Computed values

## V_O in a TiN(001)/m-ZrO2(010)/TiN(001) stack, distance to the outermost electrode plane 7.2 Å, interface 1, in ZrO2 (monoclinic), coordination 3 Zr, sheet density 9.2×10¹³ cm⁻²
HSE06 results
remark: one site in one model; includes a wider rearrangement of the stack; not checked against measurements
E_form (EF = electrode Fermi level, μ referenced to molecular O2): 5.91 eV
energy cost of moving oxygen from this site into an existing nitrogen vacancy in the electrode (negative when favourable): 1.93 eV
E(O moved to nearer interface) − E(O at this site): 0.57 eV